Formula & Space group & System & measured & Theory & Calculated energy gap [eV] \\
\hline
L12 Cu₃Pd & No. 221 & uniaxial strain ∥ [111]: -3%, transverse dimensions constant & unstrained Cu3Pd (Fm-3m): band gap 0 eV (a metal, no gap) & WC & 0.00 \\
tetragonal SnZnPt₂Ca & No. 129 & - & - & hybrid DFT (HSE06) & 0.00 \\
monoclinic Pd₂Co & No. 12 & spin-restricted & - & HSE12s & 0.00 \\
BaCr2O5 & Pmmn & +3% uniaxial strain along [001] & - & HISS & 3.87 \\
trigonal W₃NbS₅Te₃ & No. 156 & - & - & r2SCAN+D3(BJ) & 0.00 \\
InSbSe2 & R3m & - & - & hybrid DFT (HSE06) & 0.46 \\
orthorhombic Pt₄TiZr₂Si₄ & No. 71 & +2.4% uniaxial deformation along [010] & - & DFT (r2SCAN) & 0.00 \\
Cd2Hg2SSe3 & P3m1 & - & - & r2SCAN0 & 1.48 \\